Simulation summary

parallel bilayer of GeI2 midway between AbC AbC and AbC BcA stacking, sites lettered from the bottom, anions in capitals by LDA (remark: not checked against measurements) => bilayer energy minus that of the AbC AbC stacking sequence 21.31 meV per unit cell, perpendicular distance between facing atomic planes of neighbouring layers 3.373 angstrom
bilayer of BiTeCl (Cl-Bi-Te from the bottom) on BiTeCl (Te-Bi-Cl from the bottom) midway between AbC AbC and AbC BcA stacking, sites lettered from the bottom, anions in capitals by HSE06-D3(BJ) on r²SCAN+rVV10 geometries (remark: not checked against measurements; sensitive to the layer spacing, which this method didn't relax) => bilayer energy minus that of the AbC AbC stacking sequence 27.45 meV per unit cell
bilayer of BiTeBr (Br-Bi-Te from the bottom) on BiTeBr (Te-Bi-Br from the bottom) midway between AbC AbC and AbC BcA stacking, sites lettered from the bottom, anions in capitals by HSE06-D3(BJ) on r²SCAN+rVV10 geometries (remark: not checked against measurements; sensitive to the layer spacing, which this method didn't relax) => bilayer energy minus that of the AbC AbC stacking sequence 28.00 meV per unit cell
parallel bilayer of CdI2-type ZnCl2 on PtS2 midway between AbC AbC and AbC BcA stacking, sites lettered from the bottom, anions in capitals, strained to a common lattice by optB86b-vdW (remark: not checked against measurements) => bilayer energy minus that of the AbC AbC stacking sequence 13.81 meV per unit cell, perpendicular distance between facing atomic planes of neighbouring layers 3.147 angstrom, electrostatic potential difference (vacuum above minus vacuum below) 151.1 mV
bilayer of HfSSe (Se-Hf-S from the bottom) on HfSSe (S-Hf-Se from the bottom) in AbC BcA stacking, sites lettered from the bottom, anions in capitals by HSE06-D3(BJ) on r²SCAN+rVV10 geometries (remark: not checked against measurements; sensitive to the layer spacing, which this method didn't relax) => bilayer energy minus that of the AbC AbC stacking sequence 36.62 meV per unit cell
SnSSe/SnSe$_{2}$ heterobilayer (SnSSe on top, ordered S-Sn-Se from the bottom) at the midpoint between the AbC AbC and AbC BcA stackings, sites lettered from the bottom, anions in capitals, strained to a common lattice by r²SCAN+rVV10 (remark: not checked against measurements) => bilayer energy minus that of the AbC AbC stacking sequence 24.86 meV per unit cell, perpendicular distance between facing atomic planes of neighbouring layers 3.233 angstrom, electrostatic potential difference (vacuum above minus vacuum below) 254.9 mV
SnSSe monolayer (Se-Sn-S from the bottom) on ZrSe$_{2}$, the upper layer displaced by 1/6 of the long diagonal of the cell relative to AbC CaB stacking, sites lettered from the bottom, anions in capitals, strained to a common lattice, AbC AbC is at 1/3 by r²SCAN+rVV10 (remark: not checked against measurements) => bilayer energy minus that of the AbC AbC stacking sequence 51.06 meV per unit cell, perpendicular distance between facing atomic planes of neighbouring layers 3.485 angstrom, electrostatic potential difference (vacuum above minus vacuum below) -220.7 mV
PtSSe (Se-Pt-S from the top) on PtSe$_{2}$ in the AbC BcA stacking, sites lettered from the bottom, anions in capitals, strained to a common lattice by optB86b-vdW (remark: not checked against measurements; sensitive to the choice of valence shells) => bilayer energy minus that of the AbC AbC stacking sequence 67.95 meV per unit cell, perpendicular distance between facing atomic planes of neighbouring layers 2.988 angstrom
a bilayer of SnSSe (S-Sn-Se from the bottom) on ZrS2 in AbC BcA stacking, sites lettered from the bottom, anions in capitals, strained to a common lattice by optB86b-vdW (remark: not checked against measurements; sensitive to the choice of valence shells) => bilayer energy minus that of the AbC AbC stacking sequence 19.73 meV per unit cell, perpendicular distance between facing atomic planes of neighbouring layers 3.026 angstrom
a parallel bilayer of CdI2-type ZnCl2 on HfS2 in AbC CaB stacking, sites lettered from the bottom, anions in capitals, strained to a common lattice by HSE06-D3(BJ) on r²SCAN+rVV10 geometries (remark: not checked against measurements; sensitive to the layer spacing, which this method didn't relax) => bilayer energy minus that of the AbC AbC stacking sequence 77.28 meV per unit cell
parallel bilayer of MgCl2 on PtS2 with its upper layer shifted 1/6 of the cell's long diagonal from AbC CaB stacking, sites lettered from the bottom, anions in capitals, strained to a common lattice, AbC AbC is at 1/3 by r²SCAN+rVV10 (remark: not checked against measurements) => bilayer energy minus that of the AbC AbC stacking sequence 35.50 meV per unit cell, perpendicular distance between facing atomic planes of neighbouring layers 3.482 angstrom, electrostatic potential difference (vacuum above minus vacuum below) 97.5 mV
a bilayer of HfSSe (Se-Hf-S from the bottom) on HfSe2 in AbC BcA stacking, sites lettered from the bottom, anions in capitals, strained to a common lattice by optB86b-vdW (remark: not checked against measurements; sensitive to the choice of valence shells) => bilayer energy minus that of the AbC AbC stacking sequence 30.00 meV per unit cell, perpendicular distance between facing atomic planes of neighbouring layers 3.197 angstrom
AbC BcA-stacked parallel MgBr$_{2}$-on-ZrSe$_{2}$ heterobilayer, sites lettered from the bottom, anions in capitals, strained to a common lattice by HSE06-D3(BJ) on r²SCAN+rVV10 geometries (remark: not checked against measurements; sensitive to the layer spacing, which this method didn't relax) => bilayer energy minus that of the AbC AbC stacking sequence 15.70 meV per unit cell